Computed values

With r²SCAN+U, we obtain for a randomly mixed alloy of Ni₀.₆₆₇Mn₂.₃₃₃V₂O₈ (Cmce) a volume of 11.6 Å³ per atom. With DFT-r2SCAN, we obtain for orthorhombic Mn₂LaCa₂O₇ (Cmcm) a volume of 11.8 Å³ per atom.